With r2SCAN meta-GGA, we obtain for an In atom (neighbours O at 2.06, 2.18 and 2.18 Å; nearest metal Ga at 2.97 Å; 3.76 Å from the defect) with the most spin in its sphere at an O vacancy holding one H (charge 0; as H on metal; the missing O was bonded to 1 In, 1 Ga and 1 Zn; nearest metals In at 2.1 Å, Zn at 2.1 Å, Ga at 3.0 Å, Ga at 3.5 Å and Zn at 3.7 Å) in amorphous InGaZnO<sub>4</sub> with a low mass density of 4.75 g cm⁻³ (remark: a learned potential made the glass; this form is never the stable one in HSE06) a s-like net spin within the atom's PAW radius of 0.224 electrons, a p-orbital spin population in the atom's PAW sphere of 0.105 electrons and a d contribution to the atomic spin moment inside the PAW sphere of -0.003 electrons.